First-principles data

VNi₆Ge₆ (vanadium nickel germanide) in P6/mmm, (101̄1) face, 7.5 Å thick film by PBEsol → calculated band gap 0.00 eV
AuAgSn₂ intermetallic in P2₁/m, (010) face, 4.3 Å thick film by PBEsol → calculated band gap 0.00 eV
Y₂Ge₃N₄O₃ in P4̄2₁m, (100) face, 11.7 Å thick film by OFR2 → calculated band gap 2.18 eV
CaZnAl intermetallic, (100) film, around 9 Å in thickness, indices relative to the ordered structure's axes, outermost Al exchanged for In by PBEsol → calculated band gap 0.00 eV
Ni₃Sn₄ intermetallic in P1̄ by HSE06 → calculated band gap 0.00 eV; vs observed: Ni3Sn4 (C2/m): band gap = 0 eV (metallic, no gap)
KTlI2 in R-3m by HSE06 → calculated band gap 3.82 eV
RhSb₃Se₄S₄ in C2/m by HSE06+D3(BJ) → calculated band gap 0.00 eV
Fe7Co in I4/mmm by PBEsol+SOC → calculated band gap 0.00 eV
Pb8Se3Te2S3 in P2/m by PBEsol → calculated band gap 0.00 eV
NiGeP3 in Cc, (010) surface, 21.1 Å film by HSE06 → calculated band gap 0.00 eV
PrCuSb2 in P4/nmm by HSE06 → calculated band gap 0.00 eV
Ag₅Au₃Al₆ intermetallic in Amm2 by PBEsol → calculated band gap 0.00 eV